Simulation summary

Task: estimate the r²SCAN+rVV10 result for Ag<sub>2</sub>CuAu<sub>2</sub> (space group I4mm).
Answer: E<sub>f</sub> 0.0 eV atom⁻¹

Task: estimate the PBEsol result for Lu<sub>8</sub>O<sub>8</sub>H<sub>7</sub>F (space group R3m) (at 20 GPa).
Answer: directionally averaged hole effective mass (harmonic mean) 1.201 m₀